Calculated properties

Within PBEsol, the tetragonal GaAg₂BaGe(100) surface in P4/nmm (film thickness 6.8 Å) is found to have a surface formation energy of 0.85 J/m². Within PET-OMat-S (machine-learned potential), the (001) surface of SC16 GaAs in Pa-3 (10.4 Å film) is found to have a surface formation energy of 0.40 J/m². Measurements on GaAs (zinc-blende, F-43m) find a surface energy of 0.86 J/m² ((110) face). Within vdW-DF3-opt2, the trigonal Sc₂BaS₃(11-20) surface in P-3m1 (film thickness 5.7 Å) (remark: doubtful: it includes the strain energy of another functional's geometry) is found to have a surface formation energy of 0.96 J/m². Within r2SCAN, the tetragonal iron trialuminide(001) surface in P4₂/mnm (film thickness 12.6 Å) is found to have a surface formation energy of 2.29 J/m². The (010) surface of MoPAs in Cmc21 (17.2 Å film) was studied in r2SCAN, where its surface formation energy equals 1.07 J/m². Within CHGNet 0.3.0 (machine-learned potential), the tetragonal IrCs₂Cl₄Br₂(100) surface in I4/mmm (film thickness 3.7 Å) is found to have a surface formation energy of 0.08 J/m². Within r2SCAN+rVV10, the orthorhombic NiNb₅(010) surface in Cmmm (film thickness 13.2 Å) is found to have a surface formation energy of 2.76 J/m². Within PET-OMat-S (machine-learned potential), the cubic Al₂CuNi(110) surface in Fm-3m (film thickness 8.2 Å) is found to have a surface formation energy of 1.24 J/m². the tetragonal PdIr₂Si₂(100) surface in P4/mbm (film thickness 10.5 Å) was studied in mBEEF (remark: doubtful: it includes the strain energy of another functional's geometry), where its surface formation energy equals 2.21 J/m². Within PBEsol, the cubic Co₂ZrMg(110) surface in Fm-3m (film thickness 8.6 Å) is found to have a surface formation energy of 1.99 J/m². the cubic Al₂CoFe(110) surface in Fm-3m (film thickness 4.0 Å) was studied in HISS (remark: doubtful: it includes the strain energy of another functional's geometry), where its surface formation energy equals 1.11 J/m². Within LDA, the orthorhombic CuIr₂Sc₃(100) surface in Cmmm (film thickness 6.8 Å) (remark: doubtful: it includes the strain energy of another functional's geometry) is found to have a surface formation energy of 1.95 J/m². The (10-10) surface of NbAu2 in P6/mmm (4.0 Å film) was studied in r2SCAN, where its surface formation energy equals 1.80 J/m². Within AM05, the tetragonal ZnPtRhTi(100) surface in I-4m2 (film thickness 8.0 Å) (remark: doubtful: it includes the strain energy of another functional's geometry) is found to have a surface formation energy of 2.57 J/m². Within MACE-MPA-0 (machine-learned potential), the (110) surface of CaScSe2 in P4/mmm (11.2 Å film) is found to have a surface formation energy of 0.34 J/m². Within HSE06, the monoclinic Pd₄PtTa₂(100) surface in C2/m (film thickness 8.9 Å) (remark: doubtful: it includes the strain energy of another functional's geometry) is found to have a surface formation energy of 2.21 J/m². Within SevenNet-0 (machine-learned potential), the rhombohedral Sn₄Ni₃(10-11) surface in R-3m (film thickness 10.5 Å) is found to have a surface formation energy of 0.62 J/m². Within PET-MAD-S 1.6 (machine-learned potential), the trigonal Al₂B₂P₃As(11-20) surface in P3m1 (film thickness 5.3 Å) is found to have a surface formation energy of 0.62 J/m². Within r2SCAN, the trigonal HfLaSbO₆(11-20) surface in P312 (film thickness 5.4 Å) is found to have a surface formation energy of 1.27 J/m². the tetragonal Pt₄La₄Sr(100) surface in I4/m (film thickness 19.1 Å) was studied in HSE06 (remark: doubtful: it includes the strain energy of another functional's geometry), where its surface formation energy equals 0.66 J/m². the orthorhombic Mg₂SrO₃(100) surface in Immm (film thickness 10.0 Å) was studied in SCAN+rVV10 (remark: doubtful: it includes the strain energy of another functional's geometry), where its surface formation energy equals 1.65 J/m². the tetragonal SnAuPd(110) surface in I4mm (film thickness 7.5 Å) was studied in HSE06 (remark: doubtful: it includes the strain energy of another functional's geometry), where its surface formation energy equals 0.57 J/m². The (100) surface of SrRhGa3 in I4mm (8.7 Å film) was studied in rev-vdW-DF2 (remark: doubtful: it includes the strain energy of another functional's geometry), where its surface formation energy equals 0.98 J/m². the orthorhombic cuprous oxide(100) surface in Cmcm (film thickness 5.5 Å) was studied in r2SCAN+D4, where its surface formation energy equals 1.27 J/m². the tetragonal Cs₅HBr₄(100) surface in I4/mmm (film thickness 10.1 Å) was studied in r2SCAN+D3(BJ)+SOC (remark: doubtful: it includes the strain energy of another functional's geometry), where its surface formation energy equals 0.21 J/m². Within mBEEF, the (11-20) surface of Sr3InO in P63/mmc (10.9 Å film) (remark: doubtful: it includes the strain energy of another functional's geometry) is found to have a surface formation energy of 0.71 J/m². Within LDA, the α-vanadium pentoxide(100) surface (film thickness 3.5 Å) (remark: doubtful: it includes the strain energy of another functional's geometry) is found to have a surface formation energy of 0.54 J/m². the hexagonal Ni₂ScSb(10-10) surface in P6₃/mmc (film thickness 3.6 Å) was studied in r2SCAN, where its surface formation energy equals 1.93 J/m². the tetragonal Ga₂AgRh₂(100) surface in P4/mbm (film thickness 7.1 Å) was studied in optPBE-vdW (remark: doubtful: it includes the strain energy of another functional's geometry), where its surface formation energy equals 1.66 J/m². Within MS-PBEl, the (010) surface of La5YIn6 in Immm (7.7 Å film) (remark: doubtful: it includes the strain energy of another functional's geometry) is found to have a surface formation energy of 1.00 J/m². Within PBEsol, the monoclinic GaCuSTe(010) surface in Cc (film thickness 8.0 Å) is found to have a surface formation energy of 0.41 J/m². Within rev-vdW-DF2, the (11-20) surface of AgCl in R3m (4.2 Å film) (remark: doubtful: it includes the strain energy of another functional's geometry) is found to have a surface formation energy of 0.20 J/m².